Simulation summary

| compound | case | theory | remark | E$_{des}$ of the etch product [eV] |
|---|---|---|---|---|
| fluorinated alpha-Al$_2$O$_3$(0001), 10.2 F/nm² | reaction Al(CH3)3* → Al vacancy + Al(CH3)3(g) at a top Al atom (originally bonded to 3 F and 3 O), after surface restructuring, in a cell of 1.37 nm² | ωB97M-V//r²SCAN+rVV10 | not checked against measurements; a state may be metastable; the starting site has a lower form; the surface has many rebuilt forms, and lower ones may exist | 3.21 |
| (100) surface of β-ZrF$_4$ | reaction Zr(CH3)* + 3 F* → Zr vacancy + ZrF3(CH3)(g) at a top Zr atom (originally bonded to 6 F), simulation cell with a 1.54 nm² cross-section parallel to the surface | rev-vdW-DF2//r²SCAN+rVV10 | not checked against measurements | 2.50 |
| amorphous HfO$_2$ surface with an F coverage of 6.7 nm⁻² | reaction Hf(PMe3)2* + 4 F* → Hf vacancy + HfF4(PMe3)2(g) at a top Hf atom (originally bonded to 5 F and 1 O), simulation cell with a 1.19 nm² cross-section parallel to the surface | ωB97M-V//r²SCAN+rVV10 | not checked against measurements; a state may be metastable; crowded by its periodic images; one patch of a glass that a learned potential made; the surface is metastable, as it has a lower form | 4.30 |
| AlF$_3$ in the amorphous phase | reaction AlH3* → Al vacancy + AlH3(g) at a top Al atom (originally bonded to 5 F), simulation cell with a 1.39 nm² cross-section parallel to the surface | r²SCAN+rVV10 | not checked against measurements; a state may be metastable; one site of one small amorphous model | 3.28 |